Simulation summary

When Ca3SeC3 (space group Cmmm) is calculated with HSE06, the calculated band gap is 1.02 eV. When Fe4Pt5 (space group I4/mmm) is calculated with r²SCAN, the lattice parameter a is 8.023 Å, the length of lattice vector c is 3.974 Å, the density ρ is 15.56 g/cm^3 and the mean nearest-neighbor separation is 2.648 Å. We ran HSE06 on HfNb2CN2 (space group Immm) (at the lattice parameters of HfZr2CN2) and found that its calculated band gap is 0.00 eV. When Ta4CuAg2 (space group Cmmm) is calculated with PBEsol, the volume is 16.4 A^3/atom. When CaZrIr2 (space group P4/mmm) is calculated with r²SCAN, the volume is 18.8 A^3/atom. We ran HSE06 on NbAl2Mn3 (space group P4/mmm) (at the lattice parameters of HfAl2Mn3) and found that its total magnetic moment per atom is 1.67 μB per atom. When Ba4MgSe5 (space group R-3m) is calculated with PET-OMAD-S (machine-learned potential), the volume is 31.9 A^3/atom. When Rb4BeP2 (space group R-3m) is calculated with r²SCAN, the hole effective mass (harmonic mean over directions) is 1.977 m₀. When VNb2Pt (space group P42/mmc) is calculated with PBEsol+DMFT, the largest lasting magnetic moment of any d shell in the paramagnetic regime is 0.735 Bohr magnetons, the max. d-shell μ_inst is 2.049 Bohr magnetons and the mass enhancement m*/m is 1.414. When NaLi2AsBr6 (space group R-3) is calculated with PBEsol, the volume is 26.6 A^3/atom. When ScInN2 (space group C2/m) (+2.4% uniaxial strain along [001]) is calculated with PET-OMat-S (machine-learned potential), the strain energy Es is 5.142 meV atom⁻¹ and the longitudinal stress in uniaxial tension (+) or compression (−) is 5.450 GPa. When spinel Ni2GeO4 (-1% equibiaxial strain in (001)) is calculated with PBEsol0, the volume is 9.6 A^3/atom. When VNbMoP3 (space group R3) (-1.6% biaxial strain in the (0001) plane) is calculated with PBEsol, the DOS within ~0.2 eV of EF is 0.487 states/eV per atom, the strain energy Es is 6.523 meV atom⁻¹ and the average in-plane stress (σxx + σyy)/2 (tensile > 0) is -4.672 GPa. We ran r²SCAN on In5Zn (space group Cmmm) and found that its volume is 24.5 A^3/atom. We ran HSE06 on Hf3TaAl2C2 (space group P3m1) and found that its DOS within ~0.2 eV of EF is 0.224 states/eV per atom. We ran r²SCAN on CaBi2S3O (space group Cm) and found that its volume is 25.0 A^3/atom.